First-principles data

Calculations on tantalum gold carbide (Ta4AuC3) (space group P63/mmc) with DFT-r2SCAN yield a density of states at the Fermi level of 0.41 per eV per atom. Calculations on SrLaMg4Pt2 (space group Amm2) with DFT-r2SCAN yield a single-crystal elastic constant C11 of 84.3 GPa, a single-crystal elastic constant C12 of 49.3 GPa, a single-crystal elastic constant C13 of 27.9 GPa, a single-crystal elastic constant C22 of 85.7 GPa, a single-crystal elastic constant C23 of 42.5 GPa and a single-crystal elastic constant C33 of 80.5 GPa.